DFT results

formula  system  functional  remark  result
hydroxylated β-Ga$_{2}$O$_{3}$(010) surface (5.8 terminal OH nm⁻², 5.8 bridging OH nm⁻²)  reaction O-Sn(iPr)(NMe2)2* + H2O → O-Sn(iPr)(NMe2)(OH)* + HNMe2 (co-reactant's ligand exchange; following O-H* + Sn(iPr)(NMe2)3 → O-Sn(iPr)(NMe2)2* + HNMe2; the grafted Sn is bonded to one O and two OH of the surface), 1.37 nm² cell  r²SCAN+rVV10  the reference surface relaxed to a lower form  lower limit of the transition-state imaginary frequency 446 cm-1
pristine TiO$_{2}$-terminated (001) facet of SrTiO$_{3}$ in its tetragonal phase  etch step *OH + *OH → *O + H2O(g) (H2O forming from OH and a neighbouring OH; once the site has reacted with 2 HCl), 1.21 nm² cell  r²SCAN+rVV10  -  lower limit of the imaginary vibrational frequency at the transition state 487 cm-1
(111)-oriented germanium in which every top surface atom carries one H atom  etch step (*Ge)2Ge(OH)2 + H2O(g) + H2O(g) → (*Ge)Ge(OH)3 + *GeH + H2O(g) (H2O breaking the Ge-Ge back bond, with a second H2O as the proton's relay; once the site has reacted with 1 H2O), 1.25 nm² cell  r²SCAN+rVV10  -  lower limit of the transition-state imaginary vibrational frequency 899 cm-1
α-cristobalite SiO2(101) with 4.9 NH2 per nm²  etch step (*O)3Si(NH2) + HF(g) → (*O)2SiF(NH2) + *OH (HF breaking the Si-O back bond), 1.63 nm² cell  r²SCAN+rVV10  the saddle covers only a later part of the step; the surface is metastable, as it has a lower form; so low a frequency is only rough  lower limit of the transition-state imaginary vibrational frequency 83 cm-1